Formula; Symmetry; System; Method; Remark; Result
rosiaite-type PbSb2O6; -; -; DFT-PBEsol; -; bulk modulus 102 GPa
GaAl; Aem2; -; DFT-PBE; -; volume per atom 20.3 Å3/atom
HgS; P3221; Bi substituting for S, 1 in 12; MACE-MPA-0 (machine-learned potential); -; substitution energy E_sub 0.79 eV
Hf2Au; I4/mmm; (001) surface, 11.5 Å film; DFT (LDA); -; workfunction 4.26 eV
Al4P3As; No. 160; (11-20) facet, d_slab = 7.9 Å; PBE+D3(BJ); -; electron affinity 4.31 eV
In3GaAlP5; No. 160; (11-20) facet, d_slab = 8.1 Å; LAK; -; electron affinity 3.82 eV
AuIn2; Fm-3m; (110) surface, 9.2 Å film; DFT-PBEsol; -; workfunction 4.36 eV
TiSiO4; No. 65; neutral missing Ti atom (v_Ti), 24-atom host supercell; mBJ; doubtful; total magnetic moment per cell 4 μ_B